Simulation summary

Q: What does r²SCAN give for In3Ga3AlAs7 (R3m) (remark: doubtful: the gap is so narrow that the bands may be inverted)?
A: The CBM effective mass is 0.03 mₑ.

Q: What does HSE give for tetragonal Ca<sub>2</sub>SrBaSb<sub>2</sub>O (I4mm, #107) ((001) biaxial strain, ε = -2.4%)?
A: The atomic volume is 28.4 Å^3/atom.

Q: What does optB86b-vdW give for monoclinic Pb<sub>5</sub>C<sub>2</sub>Ge<sub>3</sub> (Cm, #8)?
A: The N(E) within ~0.2 eV of E<sub>F</sub> is 0.164 states/eV per atom.

Task: estimate the r²SCAN result for Al₆PtCuRu₄ (C2/m, no. 12).
Answer: enthalpy of formation -0.83 eV per atom